DFT results

[DFT-PBEsol] trigonal Cu2SrBaP2 [P-3m1]: energy of formation = -0.82 eV per atom
[PET-OMat-S (machine-learned potential)] trigonal AlInLaGe2 [P3m1]: energy of formation = -0.39 eV per atom
[PET-OMAD-S (machine-learned potential)] Sc3IrRh2Ga3 [P-62m]: energy of formation = -0.86 eV per atom
[DFT (r2SCAN)] orthorhombic ordered Ta0.5Nb0.5B2 [Pmma], 2/2 superlattice: energy of formation = -0.72 eV per atom
[AM05] rhombohedral ZrBi2SrO6 [R3]: energy of formation = -2.17 eV per atom
[DFT (r2SCAN)] trigonal BiCdRbF6 [P312]: energy of formation = -2.60 eV per atom
[DFT-PBEsol] trigonal Co2CeMgP2 [P-3m1]: energy of formation = -0.82 eV per atom
[hybrid DFT (HSE06)] Mg4La [I4/m] (remark: doubtful: it includes the strain energy of another functional's geometry): energy of formation = -0.09 eV per atom
[DFT (LDA)] rhombohedral Ta2BaAs2O11 [R-3m]: energy of formation = -2.55 eV per atom
[DFT (r2SCAN)] tetragonal ordered Sc0.2Al0.8N [I4/m]: energy of formation = -1.52 eV per atom
[DFT-PBEsol] orthorhombic ordered Hg0.5Zn0.5Se [Pmc21]: energy of formation = -0.42 eV per atom
[PET-MAD-S 1.6 (machine-learned potential)] In4GaP5 [R3m]: energy of formation = -0.38 eV per atom